First-principles data

We ran DFT-PBEsol on CaCu2Sb2 (space group P-3m1) and found that its product of resistivity and electron mean free path along the c direction is 19.30 10⁻¹⁶ Ω m².
When TaRuN (space group P4/nmm) is calculated with DFT-r2SCAN, the product of resistivity and electron mean free path along the c direction is 44.14 10⁻¹⁶ Ω m².
When AsAlNSb (space group R3m) (using the InAlNSb cell parameters) is calculated with DFT-r2SCAN, the product of resistivity and electron mean free path along the c direction is 14.17 10⁻¹⁶ Ω m².
When delta′-Ti2N is calculated with r²SCAN+D3(BJ)-ATM, the product of resistivity and electron mean free path along the c direction is 25.20 10⁻¹⁶ Ω m².
We ran DFT-r2SCAN on BaSi2 (space group R-3m) and found that its product of resistivity and electron mean free path along the c direction is 49.14 10⁻¹⁶ Ω m².
We ran DFT-r2SCAN on LiAg (space group P4/nmm) (2 + 2 superlattice) and found that its product of resistivity and electron mean free path along the c direction is 14.39 10⁻¹⁶ Ω m².
When HfZrC2 (space group P4/mmm) is calculated with DFT-PBEsol, the product of resistivity and electron mean free path along the c direction is 29.32 10⁻¹⁶ Ω m².
We ran DFT-PBEsol on Li3Al2 (space group R-3m) and found that its product of resistivity and electron mean free path along the c direction is 18.92 10⁻¹⁶ Ω m².
When Ti2TaC3 (space group P-3m1) is calculated with DFT-PBEsol, the product of resistivity and electron mean free path along the c direction is 11.17 10⁻¹⁶ Ω m².
When AgCu2Al (space group P-6m2) (using the AgCu2Sn cell parameters) is calculated with DFT-r2SCAN, the product of resistivity and electron mean free path along the c direction is 10.07 10⁻¹⁶ Ω m².
We ran DFT-PBEsol on rutile-type RuO2 ((001)-plane biaxial strain: +3%, cell clamped out of plane) and found that its product of resistivity and electron mean free path along the c direction is 11.04 10⁻¹⁶ Ω m², its E(ε) − E(0) is 31.11 meV atom⁻¹ and its average in-plane normal stress (+ tensile, − compressive) is 14.99 GPa.
When hexagonal close-packed Mg ((0001) biaxial strain, ε = +0.5%) is calculated with DFT-PBE, the product of resistivity and electron mean free path along the c direction is 8.819 10⁻¹⁶ Ω m², the E(ε) − E(0) is 0.245 meV atom⁻¹ and the average in-plane normal stress (+ tensile, − compressive) is 0.350 GPa.
When Sc2BC2 (space group I4/mmm) is calculated with DFT-r2SCAN, the product of resistivity and electron mean free path along the c direction is 10.57 10⁻¹⁶ Ω m².
We ran DFT-PBEsol on D022 TaAl3 (at 6 GPa) and found that its product of resistivity and electron mean free path along the c direction is 43.43 10⁻¹⁶ Ω m².
We ran DFT-PBEsol on Pt2Ga3 (space group P-3m1) (using the Ni2Ga3 cell parameters) and found that its product of resistivity and electron mean free path along the c direction is 24.40 10⁻¹⁶ Ω m².
We ran DFT-PBEsol on WMoN (space group I4_1md) and found that its product of resistivity and electron mean free path along the c direction is 9.222 10⁻¹⁶ Ω m².
We ran DFT-r2SCAN on CaPd5 (space group P6/mmm) and found that its product of resistivity and electron mean free path along the c direction is 6.596 10⁻¹⁶ Ω m².
When Ti2NbCN2 (space group I4mm) (using the Zr2NbCN2 cell parameters) is calculated with DFT-PBEsol, the product of resistivity and electron mean free path along the c direction is 27.57 10⁻¹⁶ Ω m².
We ran DFT-PBEsol on alpha-Ta2C (space group P-3m1) (at 3 GPa) and found that its product of resistivity and electron mean free path along the c direction is 19.84 10⁻¹⁶ Ω m².
We ran optB88-vdW on rock-salt TiC (space group Fm-3m) (-0.8% biaxial strain in the (001) plane) and found that its product of resistivity and electron mean free path along the c direction is 23.27 10⁻¹⁶ Ω m².
When Na2Zn (space group I4/mcm) is calculated with DFT-r2SCAN, the product of resistivity and electron mean free path along the c direction is 9.567 10⁻¹⁶ Ω m².
We ran DFT-PBEsol on LaGeSi (space group P63/mmc) and found that its product of resistivity and electron mean free path along the c direction is 12.42 10⁻¹⁶ Ω m².
When TiWMoC2 (space group R3m) is calculated with DFT-r2SCAN, the product of resistivity and electron mean free path along the c direction is 8.369 10⁻¹⁶ Ω m².
We ran DFT-r2SCAN on Be (space group P6_3/mmc) and found that its product of resistivity and electron mean free path along the c direction is 25.73 10⁻¹⁶ Ω m².
We ran DFT-PBEsol on LaSi2Ge2 (space group P-3m1) (using the LaAl2Ge2 cell parameters) and found that its product of resistivity and electron mean free path along the c direction is 12.59 10⁻¹⁶ Ω m².
We ran DFT-PBE on CuIr (space group P4/mmm) and found that its product of resistivity and electron mean free path along the c direction is 5.294 10⁻¹⁶ Ω m².
When WMoGe (space group P3m1) is calculated with DFT-r2SCAN, the product of resistivity and electron mean free path along the c direction is 18.37 10⁻¹⁶ Ω m².
We ran DFT-PBEsol on NbSiAs (space group P4/nmm) ((001) biaxial strain, ε = -1%) and found that its product of resistivity and electron mean free path along the c direction is 67.34 10⁻¹⁶ Ω m², its E(ε) − E(0) is 3.650 meV atom⁻¹ and its average in-plane normal stress (+ tensile, − compressive) is -3.808 GPa.
When AuAg2In (space group P-6m2) is calculated with DFT-PBEsol, the product of resistivity and electron mean free path along the c direction is 12.46 10⁻¹⁶ Ω m², the Poisson's ratio νH in the Hill approximation is 0.383, the longitudinal sound speed in the polycrystalline material is 3.400 km s⁻¹, the polycrystalline transverse sound velocity is 1.480 km s⁻¹ and the Debye temperature from elastic constants is 189.3 K.
When alpha-Ti (space group P63/mmc) (at 3 GPa) is calculated with optB88-vdW, the product of resistivity and electron mean free path along the c direction is 9.684 10⁻¹⁶ Ω m².
When TiMoC (space group I-4m2) (using the VMoC cell parameters) is calculated with DFT-r2SCAN, the product of resistivity and electron mean free path along the c direction is 17.02 10⁻¹⁶ Ω m².
When hexagonal close-packed Zn is calculated with DFT-PBEsol, the product of resistivity and electron mean free path along the c direction is 7.307 10⁻¹⁶ Ω m².